Calculated properties

* WMoReS6, sheet, +2.4% uniaxial strain in its plane, at right angles to a shortest lattice vector: LDA calculated band gap 0.00 eV